Q: What does rVV10 give for SbScSnTe4 [R3m, no. 160]?
A: The electron effective mass is 0.22 m_e.

Q: What does SG4 give for ordered In0.25Ga0.75P0.5Sb0.5 [C2, no. 5]?
A: The electron effective mass is 0.05 m_e.